CaHfAu$_2$ (P4/mmm) by r2SCAN -> states at the Fermi level 0.58 per eV per atom
Mg$_3$IrSi$_3$ (C2/m) by r2SCAN -> states at the Fermi level 0.27 per eV per atom
Ba$_4$PdSn (C2/c) by r2SCAN -> states at the Fermi level 0.67 per eV per atom
ordered Ba$_{0.5}$Sr$_{0.5}$Sn (Pmc2$_1$) by r2SCAN -> states at the Fermi level 0.34 per eV per atom
NiRuSi$_2$ (P2$_1$) by r2SCAN -> states at the Fermi level 0.10 per eV per atom
La$_2$Ni$_3$Zn$_5$ (P$\bar{4}$m2) by r2SCAN -> states at the Fermi level 0.51 per eV per atom
Cu$_5$Al (C2/m) by r2SCAN -> states at the Fermi level 0.28 per eV per atom
Ca$_2$MoN$_3$ (C2/c) by r2SCAN -> states at the Fermi level 0.24 per eV per atom